We ran HSE06 at r2SCAN's lattice on the N–H complex (N_Si–H_i) in Si (charge 0, C3v symmetry, local vibrational mode: the 2nd highest of 3, 2-fold degenerate) and found that its harmonic vibrational frequency (64-site supercell, single k-point) is 694 1/cm. We ran rev-vdW-DF2 on the band of the Mo-Cl stretch of Cl bonded to Mo (mixed with the skeletal bend at Mo bonded to three Cl and two O; one mode per cell) at the reacting site after the step O-MoCl4* + H2O → O-MoCl3(OH)* + HCl (earlier: MoCl5 binds at O-H and loses Cl as HCl) on α-cristobalite SiO2(101) with 4.9 single silanols per nm² (1.6 nm² cell) (remark: such values missed their lab check in r2SCAN+rVV10; the product may have lower forms; less sure, as it couples to atoms that were held) and found that its ν̃_harm is 404 1/cm.